bare TiN(100) versus amorphous Al2O3 with 7.2 OH per nm², initial uptake of WOCl4 with no inhibitor, precursor at 10 Pa / transition-state theory on optB88-vdW//r2SCAN+rVV10 (no better than guessing on published processes) (remark: r2SCAN+rVV10 missed its lab check on sticking probabilities; first steps on ideal surfaces, not a film's selectivity; one patch of a glass that a learned potential made; the slab has a lower form; this approach missed its lab check on selectivity; uptake on Al2O3 may be too high; uptake on TiN(100) may be too high) / log10 of the uptake rate on TiN(100) over that on Al2O3 (250 °C) 0.0 / log10 of the uptake rate on TiN(100) over that on Al2O3 (400 °C) 0.0 / log10 of the uptake rate on TiN(100) over that on Al2O3 (550 °C) 0.0